DFT results

PBE0-D3(BJ)/SMD//B3LYP-D4 predicts that the aqueous oxidation of the Ge-Ge bond of Ge(OH)F2-GeH3 (a cluster model of germanium) by H2O2 (3 further explicit waters, etchant at 1 mol/L, an alternative to the lowest path found, multistep oxidation) (remark: this method missed its lab check; ωB97M-V's barriers for Ge and SiGe are far above those from measured etch rates) has a Gibbs free energy barrier at 25 °C (largest rise from the reactants or any preceding minimum) of 97.5 kJ/mol.